First-principles data

harmonic transition-state theory on RPBE//rev-vdW-DF2 run on the reaction CH3CH2I* → CH3CHI* + H* on Mo(110) precovered with 10.7 F per nm², 1.12 nm² cell (remark: the layer has a lower arrangement that the search missed; the layer rearranges into a higher form than its reference, and a lower one may exist) finished: lg(k_fwd/s⁻¹) at 200 °C = -3.9, lg(k_fwd/s⁻¹) at 300 °C = -1.1, lg(k_fwd/s⁻¹) at 400 °C = 0.9
harmonic transition-state theory on RPBE//rev-vdW-DF2 run on reaction Ru(dmbd)(CO)3* → Ru(CH3C(CH)C(CH2)CH3)(CO)3* + H* on Ru(10-15) precovered with 5.9 O per nm², 1.69 nm² cell, dmbd: 2,3-dimethylbutadiene (remark: the search may have missed a lower arrangement of the layer; may be too fast, as any rise to the separated fragments isn't counted) finished: lg(k_fwd/s⁻¹) at 200 °C = -0.3, lg(k_fwd/s⁻¹) at 300 °C = 2.1, lg(k_fwd/s⁻¹) at 400 °C = 3.8, log10 of the probability of reaction per impinging gas molecule at 300 °C, provided the layer does not block it = -17.4
harmonic transition-state theory on RPBE//rev-vdW-DF2 run on the reaction HCOOH* → COOH* + H* on Ir(100) finished: lg(k_fwd/s⁻¹) at 200 °C = 7.3, lg(k_fwd/s⁻¹) at 300 °C = 8.2, lg(k_fwd/s⁻¹) at 400 °C = 8.8, log10 of the backward rate constant in site⁻¹ s⁻¹ at 300 °C and unit coverages = 1.2, log10 of the reactive uptake coefficient per gas-surface collision at T = 300 °C = -6.8
harmonic transition-state theory on r2SCAN+rVV10//rev-vdW-DF2 run on surface reaction CHCHCCH(O)CH2CH2CC(ads) + O(ads) → CHCHCCH(O)CH2CHCC(ads) + OH(ads) on Rh(100) (remark: the same calculation in rev-vdW-DF2 missed its lab check on barriers) finished: log₁₀(k_1/s⁻¹), forward step, per site with θ = 1 for each adsorbed reactant, T = 200 °C = 0.0, log₁₀(k_1/s⁻¹), forward step, per site with θ = 1 for each adsorbed reactant, T = 300 °C = 2.2, log₁₀(k_1/s⁻¹), forward step, per site with θ = 1 for each adsorbed reactant, T = 400 °C = 3.8, log10 of the backward rate constant in site⁻¹ s⁻¹ at 300 °C and unit coverages = 6.7